When an O atom (bonded to C, and to Si of the surface) of intact adsorbed acetic acid on bare (0001)-oriented β-Si3N4 surface (surface coverage 0.67 nm⁻²) is calculated with r2SCAN+rVV10 (remark: the surface is metastable, as it has a lower form; at best metastable, as a reacted form is lower), the bond length d(O-C) is 1.39 angstrom, the d(O–Si_surf) is 1.65 angstrom and the z − z(top heavy atom of the adsorbate-free surface) is 0.9 angstrom.
When an O atom (bonded to 1 Ti at 1.90 Å and 2 Hf at 1.98 to 2.38 Å; 3.0 Å from the defect's centre; 2.3 Å into the amorphous HfO2 from the electrode's outer plane) at interstitial Cl (2.3 Å into the amorphous HfO2 from the electrode's outer plane) in a stack of TiN(001)/a-HfO2/TiN(001) stack with 5.2 extra O atoms per nm² is calculated with r2SCAN ΔSCF (remark: atoms' shifts narrowly missed their lab check; one small model of the interface; the stack has a lower, rebuilt form; includes a wider rearrangement of the stack; the shift's zero is unsure by a few tenths of an eV), the E_B(O 1s) − ⟨E_B⟩(O 1s in defect-free amorphous HfO2, 3–5.5 Å from the metal) is -0.36 eV.